Relaxed structures from a DFT study of the reaction SiH3CH3(g) → SiH2CH3* + H* (dissociative adsorption) at two neighbouring atoms of a step's edge (bare C and bare C) on otherwise H-covered 4H-SiC(0001) with bilayer steps

They can include metastable forms and reference structures, such as a clean host or a free molecule. Learned potentials proposed many of the starting structures, and made any amorphous part.

A slab (C81H68Si81, net moment 2 μB), relaxed in r2SCAN+rVV10 with the first 96 atoms held:
230
Lattice="12.2996 0 0 0 21.3035 0 0 0 22.5" pbc="T T F"
H 0 1.775 6
H 3.075 1.775 6
H 6.15 1.775 6
H 9.225 1.775 6
H 1.537 4.438 6
H 4.612 4.438 6
H 7.687 4.438 6
H 10.762 4.438 6
H 0 7.101 6
H 3.075 7.101 6
H 6.15 7.101 6
H 9.225 7.101 6
H 1.537 9.764 6
H 4.612 9.764 6
H 7.687 9.764 6
H 10.762 9.764 6
H 0 12.427 6
H 3.075 12.427 6
H 6.15 12.427 6
H 9.225 12.427 6
H 1.537 15.09 6
H 4.612 15.09 6
H 7.687 15.09 6
H 10.762 15.09 6
H 0 17.753 6
H 3.075 17.753 6
H 6.15 17.753 6
H 9.225 17.753 6
H 1.537 20.416 6
H 4.612 20.416 6
H 7.687 20.416 6
H 10.762 20.416 6
C 0 1.775 7.08
C 3.075 1.775 7.08
C 6.15 1.775 7.08
C 9.225 1.775 7.08
C 1.537 4.438 7.08
C 4.612 4.438 7.08
C 7.687 4.438 7.08
C 10.762 4.438 7.08
C 0 7.101 7.08
C 3.075 7.101 7.08
C 6.15 7.101 7.08
C 9.225 7.101 7.08
C 1.537 9.764 7.08
C 4.612 9.764 7.08
C 7.687 9.764 7.08
C 10.762 9.764 7.08
C 0 12.427 7.08
C 3.075 12.427 7.08
C 6.15 12.427 7.08
C 9.225 12.427 7.08
C 1.537 15.09 7.08
C 4.612 15.09 7.08
C 7.687 15.09 7.08
C 10.762 15.09 7.08
C 0 17.753 7.08
C 3.075 17.753 7.08
C 6.15 17.753 7.08
C 9.225 17.753 7.08
C 1.537 20.416 7.08
C 4.612 20.416 7.08
C 7.687 20.416 7.08
C 10.762 20.416 7.08
Si 0 0 7.707
Si 3.075 0 7.707
Si 6.15 0 7.707
Si 9.225 0 7.707
Si 1.537 2.663 7.707
Si 4.612 2.663 7.707
Si 7.687 2.663 7.707
Si 10.762 2.663 7.707
Si 0 5.326 7.707
Si 3.075 5.326 7.707
Si 6.15 5.326 7.707
Si 9.225 5.326 7.707
Si 1.537 7.989 7.707
Si 4.612 7.989 7.707
Si 7.687 7.989 7.707
Si 10.762 7.989 7.707
Si 0 10.652 7.707
Si 3.075 10.652 7.707
Si 6.15 10.652 7.707
Si 9.225 10.652 7.707
Si 1.537 13.315 7.707
Si 4.612 13.315 7.707
Si 7.687 13.315 7.707
Si 10.762 13.315 7.707
Si 0 15.978 7.707
Si 3.075 15.978 7.707
Si 6.15 15.978 7.707
Si 9.225 15.978 7.707
Si 1.537 18.641 7.707
Si 4.612 18.641 7.707
Si 7.687 18.641 7.707
Si 10.762 18.641 7.707
C 0 0.006 9.546
C 3.075 0.007 9.546
C 6.15 0.007 9.546
C 9.225 0.007 9.546
C 1.537 2.65 9.578
C 10.762 2.65 9.579
C 4.612 2.651 9.579
C 7.687 2.651 9.579
C 0 5.298 9.602
C 3.074 5.298 9.602
C 6.15 5.299 9.604
C 9.225 5.298 9.603
C 1.537 7.969 9.603
C 4.612 7.963 9.599
C 7.687 7.963 9.6
C 10.762 7.969 9.604
C 0 10.645 9.609
C 3.073 10.646 9.606
C 6.15 10.647 9.604
C 9.227 10.646 9.606
C 1.538 13.32 9.596
C 4.613 13.32 9.597
C 7.687 13.32 9.596
C 10.762 13.32 9.597
C 0 15.994 9.6
C 3.075 15.994 9.6
C 6.15 15.994 9.6
C 9.225 15.995 9.6
C 1.538 18.677 9.649
C 4.613 18.677 9.65
C 7.687 18.677 9.649
C 10.762 18.677 9.649
Si 0 1.756 10.172
Si 3.075 1.757 10.172
Si 6.15 1.757 10.172
Si 9.225 1.757 10.172
Si 1.537 4.4 10.23
Si 4.612 4.402 10.232
Si 7.688 4.402 10.232
Si 10.762 4.401 10.231
Si 0 7.067 10.235
Si 3.073 7.067 10.237
Si 6.149 7.069 10.242
Si 9.226 7.068 10.238
Si 1.537 9.745 10.243
Si 10.762 9.746 10.244
Si 4.612 9.754 10.231
Si 7.687 9.755 10.231
Si 0.001 12.43 10.207
Si 3.077 12.428 10.212
Si 6.151 12.428 10.215
Si 9.223 12.429 10.211
Si 1.538 15.1 10.215
Si 4.613 15.099 10.215
Si 7.687 15.1 10.215
Si 10.762 15.1 10.214
Si 0 17.771 10.245
Si 3.075 17.771 10.245
Si 6.15 17.771 10.245
Si 9.225 17.771 10.245
Si 1.538 20.496 10.257
Si 4.613 20.497 10.257
Si 7.687 20.497 10.257
Si 10.762 20.496 10.257
H 3.076 12.45 11.703
H 6.157 12.44 11.705
H 9.219 12.449 11.703
H 0.003 12.462 11.7
H 1.539 15.092 11.705
H 4.612 15.092 11.706
H 7.687 15.094 11.705
H 10.762 15.094 11.705
H 0 17.736 11.736
H 3.075 17.736 11.736
H 6.15 17.736 11.736
H 9.225 17.736 11.736
C 0 1.586 12.048
C 3.075 1.587 12.048
C 6.15 1.589 12.048
C 9.225 1.587 12.048
C 1.536 4.292 12.118
C 4.611 4.295 12.12
C 7.688 4.295 12.12
C 10.763 4.292 12.118
C 0 6.993 12.123
C 3.067 6.988 12.127
C 6.15 6.985 12.135
C 9.232 6.989 12.128
C 4.606 9.505 12.062
C 7.691 9.505 12.062
C 1.53 9.642 12.118
C 10.767 9.643 12.121
Si 1.538 0.518 12.347
Si 4.613 0.52 12.347
Si 7.687 0.52 12.347
Si 10.762 0.518 12.347
H 1.529 10.656 12.54
H 10.773 10.658 12.542
Si 0 3.36 12.72
Si 3.073 3.362 12.72
Si 6.15 3.365 12.721
Si 9.226 3.362 12.72
Si 1.531 6.082 12.738
Si 4.605 6.086 12.743
Si 7.693 6.086 12.743
Si 10.768 6.082 12.739
Si 0 8.771 12.751
Si 3.058 8.78 12.758
Si 6.147 8.795 12.77
Si 9.238 8.78 12.76
H 1.538 21.202 13.698
H 4.613 21.203 13.699
H 7.687 21.203 13.699
H 10.762 21.202 13.698
H 5 11.831 13.822
H 0 3.348 14.21
H 3.073 3.35 14.211
H 9.226 3.35 14.211
H 6.149 3.352 14.211
H 1.529 6.089 14.229
H 4.601 6.092 14.234
H 7.697 6.09 14.235
H 10.771 6.088 14.23
H 0.001 8.772 14.242
H 3.074 8.776 14.248
H 9.221 8.789 14.25
H 6.148 8.807 14.26
H 2.682 11.629 14.43
Si 4.026 12.034 14.927
H 3.972 13.485 15.241
H 4.545 9.968 16.178
C 4.505 11.03 16.424
H 5.489 11.328 16.789
H 3.788 11.165 17.234

A slab (C81H68Si81, net moment 2 μB), relaxed in r2SCAN+rVV10 with the first 96 atoms held:
230
Lattice="12.2996 0 0 0 21.3035 0 0 0 22.5" pbc="T T F"
H 0 1.775 6
H 3.075 1.775 6
H 6.15 1.775 6
H 9.225 1.775 6
H 1.537 4.438 6
H 4.612 4.438 6
H 7.687 4.438 6
H 10.762 4.438 6
H 0 7.101 6
H 3.075 7.101 6
H 6.15 7.101 6
H 9.225 7.101 6
H 1.537 9.764 6
H 4.612 9.764 6
H 7.687 9.764 6
H 10.762 9.764 6
H 0 12.427 6
H 3.075 12.427 6
H 6.15 12.427 6
H 9.225 12.427 6
H 1.537 15.09 6
H 4.612 15.09 6
H 7.687 15.09 6
H 10.762 15.09 6
H 0 17.753 6
H 3.075 17.753 6
H 6.15 17.753 6
H 9.225 17.753 6
H 1.537 20.416 6
H 4.612 20.416 6
H 7.687 20.416 6
H 10.762 20.416 6
C 0 1.775 7.08
C 3.075 1.775 7.08
C 6.15 1.775 7.08
C 9.225 1.775 7.08
C 1.537 4.438 7.08
C 4.612 4.438 7.08
C 7.687 4.438 7.08
C 10.762 4.438 7.08
C 0 7.101 7.08
C 3.075 7.101 7.08
C 6.15 7.101 7.08
C 9.225 7.101 7.08
C 1.537 9.764 7.08
C 4.612 9.764 7.08
C 7.687 9.764 7.08
C 10.762 9.764 7.08
C 0 12.427 7.08
C 3.075 12.427 7.08
C 6.15 12.427 7.08
C 9.225 12.427 7.08
C 1.537 15.09 7.08
C 4.612 15.09 7.08
C 7.687 15.09 7.08
C 10.762 15.09 7.08
C 0 17.753 7.08
C 3.075 17.753 7.08
C 6.15 17.753 7.08
C 9.225 17.753 7.08
C 1.537 20.416 7.08
C 4.612 20.416 7.08
C 7.687 20.416 7.08
C 10.762 20.416 7.08
Si 0 0 7.707
Si 3.075 0 7.707
Si 6.15 0 7.707
Si 9.225 0 7.707
Si 1.537 2.663 7.707
Si 4.612 2.663 7.707
Si 7.687 2.663 7.707
Si 10.762 2.663 7.707
Si 0 5.326 7.707
Si 3.075 5.326 7.707
Si 6.15 5.326 7.707
Si 9.225 5.326 7.707
Si 1.537 7.989 7.707
Si 4.612 7.989 7.707
Si 7.687 7.989 7.707
Si 10.762 7.989 7.707
Si 0 10.652 7.707
Si 3.075 10.652 7.707
Si 6.15 10.652 7.707
Si 9.225 10.652 7.707
Si 1.537 13.315 7.707
Si 4.612 13.315 7.707
Si 7.687 13.315 7.707
Si 10.762 13.315 7.707
Si 0 15.978 7.707
Si 3.075 15.978 7.707
Si 6.15 15.978 7.707
Si 9.225 15.978 7.707
Si 1.537 18.641 7.707
Si 4.612 18.641 7.707
Si 7.687 18.641 7.707
Si 10.762 18.641 7.707
C 0 0.006 9.546
C 3.075 0.006 9.546
C 6.15 0.007 9.546
C 9.225 0.007 9.546
C 1.537 2.65 9.578
C 10.762 2.65 9.578
C 4.612 2.65 9.579
C 7.687 2.651 9.579
C 0 5.298 9.601
C 3.074 5.298 9.603
C 6.15 5.298 9.604
C 9.225 5.298 9.603
C 1.538 7.969 9.604
C 4.612 7.963 9.599
C 7.687 7.963 9.599
C 10.762 7.97 9.604
C 0 10.645 9.609
C 3.073 10.646 9.606
C 6.15 10.647 9.604
C 9.227 10.646 9.606
C 1.539 13.32 9.597
C 4.613 13.32 9.596
C 7.687 13.32 9.597
C 10.761 13.32 9.597
C 0 15.994 9.6
C 3.075 15.995 9.6
C 6.15 15.994 9.6
C 9.225 15.994 9.6
C 1.538 18.676 9.649
C 4.613 18.677 9.65
C 7.687 18.677 9.65
C 10.762 18.676 9.649
Si 0 1.756 10.172
Si 3.075 1.757 10.172
Si 6.15 1.758 10.172
Si 9.225 1.757 10.172
Si 1.537 4.401 10.231
Si 4.612 4.402 10.232
Si 7.688 4.402 10.232
Si 10.763 4.401 10.231
Si 0 7.067 10.235
Si 3.074 7.068 10.239
Si 6.15 7.068 10.242
Si 9.226 7.068 10.239
Si 1.538 9.745 10.245
Si 10.762 9.746 10.245
Si 4.613 9.753 10.231
Si 7.687 9.753 10.231
Si 0 12.429 10.207
Si 3.077 12.428 10.212
Si 6.15 12.427 10.212
Si 9.223 12.428 10.212
Si 1.538 15.1 10.214
Si 4.612 15.1 10.212
Si 7.687 15.099 10.213
Si 10.762 15.1 10.214
Si 0 17.771 10.244
Si 3.075 17.771 10.245
Si 6.15 17.771 10.245
Si 9.225 17.771 10.245
Si 1.538 20.496 10.257
Si 4.613 20.497 10.257
Si 7.687 20.497 10.257
Si 10.762 20.496 10.257
H 6.148 12.441 11.703
H 0 12.463 11.699
H 3.083 12.451 11.704
H 9.218 12.451 11.704
H 1.538 15.094 11.705
H 4.61 15.095 11.703
H 7.688 15.094 11.704
H 10.762 15.094 11.705
H 0 17.736 11.736
H 3.075 17.735 11.736
H 6.15 17.733 11.737
H 9.224 17.735 11.736
C 0 1.586 12.048
C 3.075 1.587 12.048
C 6.15 1.589 12.048
C 9.225 1.587 12.048
C 1.536 4.292 12.118
C 4.611 4.294 12.12
C 7.689 4.295 12.12
C 10.764 4.292 12.118
C 0 6.993 12.123
C 3.067 6.989 12.128
C 6.15 6.984 12.133
C 9.233 6.989 12.128
C 4.608 9.503 12.06
C 7.692 9.504 12.06
C 1.533 9.643 12.121
C 10.767 9.644 12.121
Si 1.538 0.518 12.347
Si 4.613 0.52 12.347
Si 7.687 0.52 12.347
Si 10.762 0.518 12.347
H 1.528 10.658 12.543
H 10.771 10.658 12.543
Si 0 3.36 12.72
Si 3.074 3.363 12.72
Si 6.15 3.365 12.721
Si 9.226 3.363 12.72
Si 1.532 6.082 12.739
Si 4.607 6.086 12.743
Si 7.693 6.086 12.743
Si 10.768 6.082 12.739
Si 0 8.771 12.752
Si 3.063 8.781 12.762
Si 6.151 8.792 12.771
Si 9.237 8.781 12.762
H 6.052 14.332 13.589
H 1.538 21.201 13.698
H 4.613 21.203 13.698
H 7.687 21.203 13.698
H 10.762 21.201 13.698
H 7.393 11.613 14.022
H 4.996 11.532 14.132
H 0 3.348 14.21
H 3.073 3.349 14.211
H 9.226 3.35 14.211
H 6.15 3.352 14.211
H 1.528 6.088 14.23
H 4.603 6.09 14.234
H 7.696 6.09 14.234
H 10.772 6.088 14.23
H 0.001 8.771 14.242
H 3.08 8.789 14.251
H 6.15 8.8 14.26
H 9.221 8.789 14.251
C 6.133 14.009 14.628
Si 6.205 12.148 14.743
H 7.03 14.462 15.053
H 5.269 14.397 15.17
H 6.286 11.703 16.158

A slab (C81H68Si81, net moment 2 μB), relaxed in r2SCAN+rVV10 with the first 96 atoms held:
230
Lattice="12.2996 0 0 0 21.3035 0 0 0 22.5" pbc="T T F"
H 0 1.775 6
H 3.075 1.775 6
H 6.15 1.775 6
H 9.225 1.775 6
H 1.537 4.438 6
H 4.612 4.438 6
H 7.687 4.438 6
H 10.762 4.438 6
H 0 7.101 6
H 3.075 7.101 6
H 6.15 7.101 6
H 9.225 7.101 6
H 1.537 9.764 6
H 4.612 9.764 6
H 7.687 9.764 6
H 10.762 9.764 6
H 0 12.427 6
H 3.075 12.427 6
H 6.15 12.427 6
H 9.225 12.427 6
H 1.537 15.09 6
H 4.612 15.09 6
H 7.687 15.09 6
H 10.762 15.09 6
H 0 17.753 6
H 3.075 17.753 6
H 6.15 17.753 6
H 9.225 17.753 6
H 1.537 20.416 6
H 4.612 20.416 6
H 7.687 20.416 6
H 10.762 20.416 6
C 0 1.775 7.08
C 3.075 1.775 7.08
C 6.15 1.775 7.08
C 9.225 1.775 7.08
C 1.537 4.438 7.08
C 4.612 4.438 7.08
C 7.687 4.438 7.08
C 10.762 4.438 7.08
C 0 7.101 7.08
C 3.075 7.101 7.08
C 6.15 7.101 7.08
C 9.225 7.101 7.08
C 1.537 9.764 7.08
C 4.612 9.764 7.08
C 7.687 9.764 7.08
C 10.762 9.764 7.08
C 0 12.427 7.08
C 3.075 12.427 7.08
C 6.15 12.427 7.08
C 9.225 12.427 7.08
C 1.537 15.09 7.08
C 4.612 15.09 7.08
C 7.687 15.09 7.08
C 10.762 15.09 7.08
C 0 17.753 7.08
C 3.075 17.753 7.08
C 6.15 17.753 7.08
C 9.225 17.753 7.08
C 1.537 20.416 7.08
C 4.612 20.416 7.08
C 7.687 20.416 7.08
C 10.762 20.416 7.08
Si 0 0 7.707
Si 3.075 0 7.707
Si 6.15 0 7.707
Si 9.225 0 7.707
Si 1.537 2.663 7.707
Si 4.612 2.663 7.707
Si 7.687 2.663 7.707
Si 10.762 2.663 7.707
Si 0 5.326 7.707
Si 3.075 5.326 7.707
Si 6.15 5.326 7.707
Si 9.225 5.326 7.707
Si 1.537 7.989 7.707
Si 4.612 7.989 7.707
Si 7.687 7.989 7.707
Si 10.762 7.989 7.707
Si 0 10.652 7.707
Si 3.075 10.652 7.707
Si 6.15 10.652 7.707
Si 9.225 10.652 7.707
Si 1.537 13.315 7.707
Si 4.612 13.315 7.707
Si 7.687 13.315 7.707
Si 10.762 13.315 7.707
Si 0 15.978 7.707
Si 3.075 15.978 7.707
Si 6.15 15.978 7.707
Si 9.225 15.978 7.707
Si 1.537 18.641 7.707
Si 4.612 18.641 7.707
Si 7.687 18.641 7.707
Si 10.762 18.641 7.707
C 0 0.006 9.546
C 3.075 0.006 9.546
C 6.15 0.007 9.546
C 9.225 0.006 9.546
C 1.537 2.65 9.578
C 10.762 2.65 9.578
C 4.612 2.65 9.579
C 7.687 2.651 9.579
C 0 5.298 9.602
C 3.074 5.298 9.603
C 6.15 5.298 9.603
C 9.225 5.298 9.603
C 1.537 7.97 9.604
C 4.612 7.963 9.599
C 7.687 7.963 9.599
C 10.762 7.97 9.604
C 0 10.645 9.609
C 3.073 10.646 9.607
C 6.15 10.647 9.604
C 9.226 10.646 9.606
C 1.539 13.32 9.597
C 4.613 13.32 9.596
C 7.687 13.32 9.597
C 10.762 13.321 9.596
C 0 15.994 9.6
C 3.075 15.995 9.6
C 6.15 15.994 9.6
C 9.225 15.995 9.6
C 1.538 18.676 9.649
C 4.613 18.677 9.65
C 7.687 18.677 9.65
C 10.762 18.676 9.649
Si 0 1.756 10.172
Si 3.075 1.757 10.172
Si 6.15 1.758 10.172
Si 9.225 1.757 10.172
Si 1.537 4.401 10.231
Si 4.612 4.402 10.232
Si 7.688 4.402 10.232
Si 10.762 4.401 10.231
Si 0 7.067 10.235
Si 3.074 7.068 10.238
Si 6.15 7.068 10.241
Si 9.226 7.068 10.239
Si 1.537 9.746 10.245
Si 10.762 9.746 10.245
Si 4.612 9.753 10.233
Si 7.687 9.753 10.231
Si 0 12.429 10.207
Si 3.077 12.428 10.212
Si 6.15 12.427 10.212
Si 9.224 12.428 10.212
Si 1.538 15.1 10.214
Si 4.612 15.1 10.212
Si 7.688 15.1 10.213
Si 10.762 15.1 10.214
Si 0 17.771 10.245
Si 3.075 17.771 10.245
Si 6.15 17.771 10.245
Si 9.225 17.771 10.244
Si 1.538 20.496 10.257
Si 4.613 20.497 10.257
Si 7.687 20.497 10.258
Si 10.762 20.496 10.257
H 6.146 12.441 11.703
H 0 12.464 11.699
H 3.084 12.45 11.704
H 9.221 12.452 11.703
H 1.538 15.094 11.705
H 4.611 15.095 11.703
H 7.69 15.095 11.703
H 10.761 15.094 11.705
H 0 17.736 11.736
H 3.075 17.735 11.736
H 6.15 17.733 11.737
H 9.224 17.735 11.736
C 0 1.586 12.048
C 3.075 1.587 12.048
C 6.15 1.589 12.048
C 9.225 1.587 12.048
C 1.536 4.292 12.118
C 4.611 4.294 12.12
C 7.689 4.294 12.119
C 10.764 4.292 12.118
C 0 6.993 12.123
C 3.067 6.989 12.128
C 6.15 6.984 12.132
C 9.232 6.99 12.128
C 4.607 9.505 12.063
C 7.691 9.504 12.06
C 1.532 9.643 12.121
C 10.766 9.644 12.121
Si 1.538 0.518 12.347
Si 4.613 0.52 12.347
Si 7.687 0.52 12.347
Si 10.762 0.518 12.347
H 1.527 10.658 12.542
H 10.77 10.659 12.543
Si 0 3.36 12.72
Si 3.074 3.363 12.72
Si 6.15 3.365 12.721
Si 9.226 3.363 12.72
Si 1.531 6.082 12.739
Si 4.607 6.086 12.743
Si 7.693 6.086 12.743
Si 10.768 6.082 12.739
Si -0.001 8.771 12.752
Si 3.061 8.781 12.762
Si 6.15 8.792 12.773
Si 9.236 8.782 12.762
H 6.127 14.361 13.573
H 1.538 21.201 13.698
H 4.613 21.203 13.698
H 7.687 21.203 13.699
H 10.762 21.201 13.698
H 7.747 11.75 13.871
H 0 3.348 14.21
H 3.073 3.349 14.211
H 9.226 3.35 14.211
H 6.15 3.351 14.211
H 1.528 6.088 14.23
H 4.604 6.09 14.234
H 7.696 6.09 14.234
H 10.771 6.088 14.23
H -0.001 8.771 14.242
H 3.074 8.786 14.251
H 6.156 8.792 14.26
H 9.22 8.789 14.251
H 5.388 11.519 14.265
C 6.405 14.073 14.588
Si 6.618 12.223 14.718
H 7.329 14.594 14.845
H 5.621 14.418 15.264
H 6.896 11.818 16.12

A slab (C81H68Si81), relaxed in r2SCAN+rVV10 with the first 96 atoms held:
230
Lattice="12.2996 0 0 0 21.3035 0 0 0 22.5" pbc="T T F"
H 0 1.775 6
H 3.075 1.775 6
H 6.15 1.775 6
H 9.225 1.775 6
H 1.537 4.438 6
H 4.612 4.438 6
H 7.687 4.438 6
H 10.762 4.438 6
H 0 7.101 6
H 3.075 7.101 6
H 6.15 7.101 6
H 9.225 7.101 6
H 1.537 9.764 6
H 4.612 9.764 6
H 7.687 9.764 6
H 10.762 9.764 6
H 0 12.427 6
H 3.075 12.427 6
H 6.15 12.427 6
H 9.225 12.427 6
H 1.537 15.09 6
H 4.612 15.09 6
H 7.687 15.09 6
H 10.762 15.09 6
H 0 17.753 6
H 3.075 17.753 6
H 6.15 17.753 6
H 9.225 17.753 6
H 1.537 20.416 6
H 4.612 20.416 6
H 7.687 20.416 6
H 10.762 20.416 6
C 0 1.775 7.08
C 3.075 1.775 7.08
C 6.15 1.775 7.08
C 9.225 1.775 7.08
C 1.537 4.438 7.08
C 4.612 4.438 7.08
C 7.687 4.438 7.08
C 10.762 4.438 7.08
C 0 7.101 7.08
C 3.075 7.101 7.08
C 6.15 7.101 7.08
C 9.225 7.101 7.08
C 1.537 9.764 7.08
C 4.612 9.764 7.08
C 7.687 9.764 7.08
C 10.762 9.764 7.08
C 0 12.427 7.08
C 3.075 12.427 7.08
C 6.15 12.427 7.08
C 9.225 12.427 7.08
C 1.537 15.09 7.08
C 4.612 15.09 7.08
C 7.687 15.09 7.08
C 10.762 15.09 7.08
C 0 17.753 7.08
C 3.075 17.753 7.08
C 6.15 17.753 7.08
C 9.225 17.753 7.08
C 1.537 20.416 7.08
C 4.612 20.416 7.08
C 7.687 20.416 7.08
C 10.762 20.416 7.08
Si 0 0 7.707
Si 3.075 0 7.707
Si 6.15 0 7.707
Si 9.225 0 7.707
Si 1.537 2.663 7.707
Si 4.612 2.663 7.707
Si 7.687 2.663 7.707
Si 10.762 2.663 7.707
Si 0 5.326 7.707
Si 3.075 5.326 7.707
Si 6.15 5.326 7.707
Si 9.225 5.326 7.707
Si 1.537 7.989 7.707
Si 4.612 7.989 7.707
Si 7.687 7.989 7.707
Si 10.762 7.989 7.707
Si 0 10.652 7.707
Si 3.075 10.652 7.707
Si 6.15 10.652 7.707
Si 9.225 10.652 7.707
Si 1.537 13.315 7.707
Si 4.612 13.315 7.707
Si 7.687 13.315 7.707
Si 10.762 13.315 7.707
Si 0 15.978 7.707
Si 3.075 15.978 7.707
Si 6.15 15.978 7.707
Si 9.225 15.978 7.707
Si 1.537 18.641 7.707
Si 4.612 18.641 7.707
Si 7.687 18.641 7.707
Si 10.762 18.641 7.707
C 0.001 0.006 9.546
C 3.075 0.005 9.546
C 6.15 0.005 9.546
C 9.225 0.006 9.546
C 1.538 2.649 9.578
C 4.613 2.648 9.578
C 7.687 2.649 9.578
C 10.763 2.648 9.578
C 0.001 5.296 9.601
C 3.078 5.297 9.596
C 6.149 5.298 9.599
C 9.226 5.295 9.6
C 1.538 7.967 9.601
C 4.614 7.992 9.623
C 7.689 7.964 9.599
C 10.763 7.967 9.603
C 0.002 10.643 9.61
C 3.075 10.646 9.616
C 6.152 10.645 9.616
C 9.225 10.643 9.609
C 1.524 13.328 9.576
C 4.609 13.315 9.609
C 7.695 13.326 9.582
C 10.76 13.32 9.595
C 3.074 15.993 9.6
C 6.149 15.993 9.6
C 9.225 15.996 9.6
C 12.298 15.997 9.6
C 1.537 18.676 9.649
C 4.612 18.676 9.65
C 7.687 18.676 9.649
C 10.762 18.677 9.649
Si 0.001 1.755 10.172
Si 3.076 1.755 10.172
Si 6.15 1.755 10.172
Si 9.225 1.756 10.172
Si 1.54 4.4 10.228
Si 4.613 4.399 10.227
Si 7.687 4.4 10.228
Si 10.763 4.399 10.229
Si 0.002 7.065 10.233
Si 3.079 7.066 10.226
Si 6.149 7.068 10.231
Si 9.226 7.063 10.232
Si 1.54 9.742 10.245
Si 7.69 9.738 10.243
Si 10.764 9.743 10.244
Si -0.001 12.43 10.202
Si 3.046 12.434 10.194
Si 6.168 12.432 10.197
Si 9.223 12.429 10.204
Si 1.534 15.1 10.209
Si 4.611 15.1 10.219
Si 7.688 15.1 10.211
Si 10.761 15.101 10.214
Si -0.001 17.772 10.245
Si 3.075 17.77 10.245
Si 6.15 17.77 10.245
Si 9.225 17.772 10.245
Si 4.615 9.78 10.305
Si 1.538 20.495 10.257
Si 4.613 20.495 10.257
Si 7.687 20.495 10.257
Si 10.762 20.496 10.257
H 0.01 12.469 11.694
H 2.921 12.481 11.666
H 6.261 12.471 11.676
H 9.215 12.466 11.696
H 1.536 15.08 11.699
H 4.612 15.101 11.709
H 7.687 15.083 11.701
H 10.762 15.093 11.704
H 0 17.737 11.736
H 3.074 17.735 11.736
H 6.15 17.735 11.736
H 9.225 17.737 11.736
C 0.001 1.586 12.048
C 3.076 1.585 12.047
C 6.151 1.585 12.048
C 9.226 1.586 12.048
C 1.54 4.291 12.115
C 4.614 4.288 12.114
C 7.689 4.29 12.115
C 10.765 4.29 12.116
C 0.003 6.989 12.121
C 3.08 6.98 12.101
C 6.152 6.981 12.114
C 9.229 6.984 12.12
C 1.546 9.624 12.121
C 7.692 9.615 12.113
C 10.766 9.632 12.119
C 4.616 9.708 12.231
Si 1.538 0.517 12.346
Si 4.613 0.517 12.346
Si 7.688 0.517 12.347
Si 10.763 0.518 12.346
H 1.55 10.641 12.538
H 7.698 10.628 12.535
H 10.762 10.645 12.545
Si 0.003 3.361 12.718
Si 3.076 3.36 12.717
Si 6.151 3.36 12.718
Si 9.227 3.361 12.718
Si 1.543 6.082 12.728
Si 4.614 6.079 12.725
Si 7.691 6.08 12.732
Si 10.766 6.08 12.734
Si 9.23 8.759 12.748
Si 3.076 8.741 12.753
Si 6.16 8.746 12.759
Si 0.003 8.765 12.75
H 4.463 12.516 12.9
Si 4.751 11.187 13.461
H 1.538 21.199 13.697
H 4.613 21.2 13.698
H 7.688 21.2 13.698
H 10.764 21.199 13.697
H 6.165 11.246 13.923
H 3.077 3.35 14.208
H 6.151 3.35 14.208
H 9.225 3.35 14.209
H 0.004 3.35 14.208
H 1.554 6.095 14.219
H 4.608 6.098 14.217
H 7.687 6.09 14.223
H 10.766 6.089 14.225
H 3.019 8.621 14.231
H 6.186 8.694 14.249
H 0.003 8.773 14.241
H 9.229 8.766 14.238
H 2.635 11.019 14.817
C 3.709 11.044 15.008
H 3.965 10.18 15.62
H 3.919 11.948 15.588
